Computed values

C2H8Hg3NSb3Se8 in Aem2, #39; r2SCAN+rVV10; mean atomic volume: 20.2 Å3/atom
Zr3NbC2N2 in R-3m; r²SCAN; mean atomic volume: 12.1 Å3/atom
BaCu2SiTe4 in I222, #23; r2SCAN+rVV10; mean atomic volume: 30.6 Å3/atom
As3Rb2 in Fmmm, #69; r2SCAN+rVV10; mean atomic volume: 34.5 Å3/atom
Ag3AlSr2 in Cm, #8; r²SCAN; mean atomic volume: 25.4 Å3/atom
Ba2Rh3O8 in C2/m; r²SCAN; mean atomic volume: 14.8 Å3/atom
(O2)Pd2(HF)2(HF2)F8 in P-1; r2SCAN+rVV10; mean atomic volume: 11.4 Å3/atom
O3PdRh in Cmmm, #65; r²SCAN; mean atomic volume: 11.2 Å3/atom
C2Sc3Te2Y in P3m1, #156; r²SCAN; mean atomic volume: 19.3 Å3/atom
K2NaSnAs2 in Ibam; r2SCAN+rVV10; mean atomic volume: 29.7 Å3/atom
MgPdY4Zn2 in R-3m, #166; r²SCAN; mean atomic volume: 23.3 Å3/atom
Br2Cs3I3Tl2 in I4/mmm, #139; r2SCAN+rVV10; mean atomic volume: 54.0 Å3/atom
Ge6Ho4Zn5 in Cmc21, #36; r²SCAN; mean atomic volume: 19.5 Å3/atom
AgCs2F6Mg in P4/mmm, #123; r²SCAN; mean atomic volume: 16.1 Å3/atom
F8Li2Mg3 in Cmce, #64; r²SCAN; mean atomic volume: 11.0 Å3/atom
Cu7Mg3Zn2 in R-3m, #166; r²SCAN; mean atomic volume: 14.2 Å3/atom